PBE gives KPa2As3 [P-3m1] a ΔEf of -0.88 eV/atom.

rev-vdW-DF2 gives orthorhombic PbGeS₂ [Pmc2₁] a ΔEf of -0.41 eV/atom.

r2SCAN predicts that tetragonal CoLaSi [P4/nmm] has a ΔEf of -0.64 eV/atom.

r²SCAN+rVV10 predicts that tetragonal AlInZnSe₄ [I4̄] has a ΔEf of -0.86 eV/atom.

r²SCAN+rVV10 gives B2 MoTa a ΔEf of -0.20 eV/atom.

r2SCAN predicts that tetragonal Os₂BaAsP [P4/mmm] has a ΔEf of -0.64 eV/atom.

r2SCAN predicts that fergusonite NbSmO₄ has a ΔEf of -3.44 eV/atom.

r2SCAN predicts that trigonal V₂MgBaNa₂O₈ [P3̄m1] has a ΔEf of -2.78 eV/atom.